{"compound": "orthorhombic InGa3P2Sb2", "space_group": "Amm2", "method": "TASK", "hole mass (harmonic mean over directions) [m_e]": 0.131}